Calculated properties

- hydroxylated bixbyite Y2O3(111), with 3.1 bridging OH per nm², surface Y atom (bonded to 6 O; 1.6 Å below the surface's top heavy atom; one of 13 alike): HSE06 ΔSCF on r2SCAN+rVV10 geometries (remark: its lab check passed, but had no case like this; less sure for a transition metal in a compound) Y 3d5/2 CLS relative to the substrate component 0.42 eV